NH2 adsorbed on α-cristobalite SiO2(101) with 4.9 OCH3 per nm², coverage 0.61 per nm², intact / HSE06-D3//r²SCAN+rVV10 (remark: not checked against measurements; at best metastable, as a reacted form is lower in r2SCAN+rVV10) / adsorption energy (negative if bound) -0.27 eV
amorphous In-Ga-Zn oxide (In:Ga:Zn = 1:3:6), O atom (bonded to 2 In and 1 Ga; 3.69 Å from the defect) at two interstitial H from a split H2 (charge 0; as one H on metal and a hydroxyl; the metals nearest to either H are Zn at 1.7 Å, Zn at 1.8 Å, Ga at 2.3 Å, Zn at 2.5 Å and In at 2.7 Å) / LAK on r²SCAN geometries (remark: such values missed their lab check; a learned potential made the glass) / nuclear quadrupole coupling constant C_Q of ¹⁷O 2.31 MHz
molybdenite (MoS2) (P63/mmc, #194), pair made of an interstitial H atom and Re on the Mo site, 2H polytype, at the measured lattice, charge 0, Cs symmetry, atom: the defect's H, with 1 S as neighbours / DFT (r2SCAN) / largest eigenvalue of the on-site force-constant matrix (all other atoms held fixed) 17.2 eV/Å² / on-site force constant along the intermediate principal axis (all other atoms fixed) 2.55 eV/Å² / minimum principal value of the onsite force-constant tensor Φii (all other atoms clamped) 1.86 eV/Å² / harmonic zero-point energy difference (H minus D) 66 meV
TaCl5 on Si-terminated TaSi2(10-12) with 17.7 Ta atoms per nm² preadsorbed, 1.53 nm² cell / rev-vdW-DF2 (remark: the surface itself rearranges; an adsorbed state may be short-lived; it may split as it lands; the layer has a lower arrangement that the search missed) / shortest adsorbate-surface Ta-Ta bond length 2.75 angstrom / shortest adsorbate-to-substrate Cl–Ta bond distance 2.41 angstrom / longest tantalum-chlorine bond length in the adsorbate 2.62 angstrom
TiN (Fm-3m), Rh migration by the vacancy mechanism, on Ti's site, paired with a vacancy of Ti / RPBE on r²SCAN geometries (remark: the same calculation in r2SCAN missed its lab check) / Q at fixed vacancy concentration 2.26 eV
polar orthorhombic (Pca21) Hf0.5Zr0.5O2 with Al on 6.25% of the cation sites and F on 3.12% of the anion sites, stress-free, one quasi-random Hf15Zr15Al2O62F2 cell, uniform polarization reversal with oxygen crossing the cation planes, through Pbcm / r²SCAN+rVV10 / average volume per cation in the transition-state structure 32.45 Å3 / computed energy band gap (at the transition state) 4.65 eV
ScAl (Pm-3m, #221), vacancy-assisted Ag migration, on Sc's site, paired with a vacancy of Sc / DFT (r2SCAN) (remark: not checked against measurements) / solute–vacancy binding energy (positive = attractive) 0.10 eV
clean cubic TaN(100) in a distorted geometry, surface Ta atom (bonded to H and 5 N; 0.6 Å below the adsorbate-free surface's top heavy atom; one of 3 alike) beside intact adsorbed Si2H6, coverage 0.65 per nm² / RPBE ΔSCF on r²SCAN+rVV10 geometries (remark: its lab check passed, but had no case like this; the thin slab distorts; the surface is metastable, as it has a lower form; the slab is probably too thin, so it may be 0.4 eV off; at best metastable, as a reacted form is lower) / tantalum 4f7/2 core-electron binding energy shift (ΔCEBE) from the same level in the substrate -0.27 eV